Formula	Symmetry	System	Method	Remark	Result
Aurivillius-phase Ta₂Bi₂SrO₉	#36	Au interstitial, in the growth that favours it most, with chemical potentials relative to the elements of 0 eV for Au	r²SCAN with HSE06 band edges	a lower state may be missing; an unsure finite-size correction; not checked against measurements	formation energy (charge +5, Fermi level at VBM) -4.39 eV
cubic diamond (C)	-	substitutional Bi, neutral, 1 unpaired electron, 1e20 defects/cm³	HSE06 (partly with r²SCAN force constants) + T-matrix and Boltzmann transport	the same calculation in r2SCAN missed its lab check; leaves out scattering by the defect's spin or reorientation; from a small supercell, whose images affect the defect strongly	LTC at room temperature with the defect modelled solely by its mass difference ΔM 515 W/(m K); κ_L (300 K, defect IFC perturbation only) 628 W/(m K)
chd adsorbed on Si/Ti-terminated Ti5Si3(0001)	-	chd: 1,3-cyclohexadiene	optB88-vdW//rev-vdW-DF2	the same calculation in rev-vdW-DF2 missed its lab check on binding energies; the program warned about an electronic state	G_ads (harmonic), 10 Pa, 200 °C -1.01 eV; G_ads (harmonic), 10 Pa, 300 °C -0.72 eV; G_ads (harmonic), 10 Pa, 400 °C -0.43 eV
ZrO₂:Ca (6.25 cat%) in the monoclinic P21/c phase with compensating V_O on 3.12% of sites	-	clamped to the polar phase's (001) plane at 0% biaxial strain, in its own lowest orientation, one quasi-random Zr30Ca2O62 cell	r²SCAN	not checked against measurements	one third of the trace of the static dielectric tensor at fixed strain 19.5; out-of-plane static permittivity at fixed strain, long axis along the film normal and twofold axis in plane 16.8; orientationally averaged ε_∞ 4.72; lowest principal static κ at fixed strain 16.6; intermediate principal low-frequency dielectric constant at constant strain, ionic plus electronic 20.7; highest principal static relative permittivity at constant strain 21.1
surface reaction SiICH₃(ad) → CH₃(ad) + SiI(ad) on Si-terminated TiSi₂(021) (C49 phase, axis order a < c < b)	-	-	harmonic transition-state theory on RPBE//rev-vdW-DF2	-	base-10 logarithm of the forward reaction rate constant in s⁻¹ at 200 °C -1.1; base-10 logarithm of the forward reaction rate constant in s⁻¹ at 300 °C 1.3; base-10 logarithm of the forward reaction rate constant in s⁻¹ at 400 °C 3.0; log10 of the reverse rate constant in s⁻¹ at 300 °C, per site at unit coverages -1.7
amorphous SiO₂ surface with OSiMe3 and OH densities of 2.1 and 2.1 nm⁻², respectively	-	O atom (in C5H8O2; bonded to C, and to Si of the surface; accepting an H bond from O) of reacted acetylacetone (enol) (turned into C6H11O2 (with CH3 from the slab, on Si)), coverage 0.69 per nm²	r²SCAN+rVV10	one small patch, and a learned potential made the glass; the surface is metastable, as it has a lower form; other products may be lower	O–C bond length 1.46 Å; distance from adsorbate O to the bonded surface Si atom 1.65 Å; H-to-acceptor distance in the hydrogen bond received from oxygen 1.82 Å; height along the surface normal, measured from the adsorbate-free slab's topmost heavy atom -0.3 Å
one Zr atom on free-standing monolayer 1T-TiS2 with one S vacancy in the upper face	-	-	HSE06+rVV10 on r²SCAN+rVV10 geometries	the same calculation in r2SCAN+rVV10 missed its lab check; the atom pulls one of the sheet's from its place; a lower state that displaces an atom of the sheet isn't counted	binding energy at the most stable site, relative to the free atom (positive = bound) 6.32 eV; energy relative to an adatom on the pristine sheet at its deepest site -0.15 eV
amorphous In-Ga-Zn oxide (In:Ga:Zn = 1:2:1)	-	Ga atom (neighbours O at 1.84, 1.85 and 1.91 Å; H at 1.64 Å; nearest metal Zn at 2.71 Å; 1.64 Å from the defect) at an O vacancy holding one H (charge +1; as H on metal; the missing O was bonded to 2 In and 1 Ga; nearest metals Ga at 1.9 Å, In at 2.3 Å, In at 2.3 Å, Zn at 3.0 Å and In at 3.7 Å)	LAK on r²SCAN geometries	such values missed their lab check; a learned potential made the glass	⁷¹Ga quadrupole coupling constant (C_Q) 15.8 MHz; electric field gradient asymmetry parameter 0.54
amorphous mixed oxide of indium, gallium and zinc in the atomic proportions 1:4:1	-	O atom (bonded to 1 In and 2 Ga; 3.35 Å from the defect) at interstitial H (charge -1; as H on metal; nearest metals Ga at 1.6 Å, Zn at 2.7 Å, Ga at 3.1 Å, Ga at 3.2 Å and Zn at 3.3 Å)	r²SCAN	not checked against measurements; a learned potential made the glass; usually not the lowest form at this charge; without the cell's charged background, about 0.2 eV higher per unit of positive charge; with the core hole its sign may differ	ΔE_B(O 1s, initial state) with respect to the pristine-film O average -0.32 eV; O 1s binding energy shift in the initial-state approximation, relative to the same atom without the defect -0.44 eV
In-doped Pbcn HfO₂ (6.25 cat.% In) with compensating O vacancies on 1.56% of O sites	-	clamped to the polar phase's (001) plane at -2% biaxial strain, in its own lowest orientation, one quasi-random Hf30In2O63 cell	HSE06 on r²SCAN+rVV10 geometries	not checked against measurements	HOMO energy relative to the polar Pca2_1 film, anion-aligned -0.41 eV; E_CBM − E_CBM(polar Pca21 film), aligned at the anions -0.61 eV
amorphous GaZnO_x (Ga/Zn = 2/1)	-	Ga atom (bonded to 4 O; 3.09 Å from the defect) at an O vacancy holding one H (charge -1; as H on metal; the missing O was bonded to 3 Ga; nearest metals Ga at 1.7 Å, Ga at 1.8 Å, Ga at 2.2 Å, Zn at 2.9 Å and Ga at 3.1 Å)	r²SCAN	not checked against measurements; a learned potential made the glass; metals trap two of the electrons; without the cell's charged background, about 0.2 eV higher per unit of positive charge; with the core hole its sign may differ	ΔE_B(Ga 1s, initial state) with respect to the pristine-film Ga average -0.10 eV; Ga 1s binding energy shift in the initial-state approximation, relative to the same atom without the defect -0.18 eV
elementary step SiI* + H* → HI* + Si* on CoSi₂(110) with mixed Co/Si termination	-	-	r²SCAN+rVV10//rev-vdW-DF2	the same calculation in rev-vdW-DF2 missed its lab check; only an estimate, as no saddle converged	reaction barrier referenced to the separately adsorbed reactants 2.04 eV
reconstructed fluorinated monoclinic HfO₂(1̄11) surface bearing F, after adsorption of 1.5 HF/nm²	-	removal of one surface atom as HfF4(g), 1.31 nm² cell	RPBE//r²SCAN+rVV10	not checked against measurements; a rebuilt layer, which a real surface needn't reach; an upper bound	energy cost of removal at the easiest site found, with any ligands abstracted from the surface 1.24 eV
an O vacancy near the interface of SiO2 on the polar faces of GaN	-	1.8 Å into the amorphous SiO2 from interface 2, the N face, (000-1), of GaN against SiO2, total charge +1, reaction: H in the O vacancy → the vacancy + H on a nearby anion	r²SCAN	one path at one site in one model; not checked against measurements	activation barrier in the forward direction 1.40 eV; energy of the transition state relative to the final state 0.86 eV; ΔE = E_final − E_initial 0.53 eV
amorphous mixed oxide of indium, gallium and zinc in the atomic proportions 4:1:1	-	nearest metal to an H on metal at an O vacancy holding two H (charge +2)	LAK ΔSCF on r²SCAN geometries	not checked against measurements; a learned potential made the glass; some sites aren't minima in HSE06; some sites include a lasting rearrangement of the glass	1σ spread of the In 3d core-level binding-energy shift over 6 sites where that atom is In 0.19 eV
amorphous InGaO_x (In/Ga = 3/1)	-	In atom (bonded to 6 O; 3.43 Å from the defect) at an O vacancy holding one H (charge +1; as H on metal; the missing O was bonded to 3 In and 1 Ga; nearest metals Ga at 1.8 Å, In at 2.2 Å, In at 2.3 Å, In at 2.8 Å and Ga at 3.4 Å)	HSE06 on r²SCAN geometries	such values missed their lab check, which had only other elements; a learned potential made the glass; the sign means little, as η is near 1	QCC C_Q for In-115 -197 MHz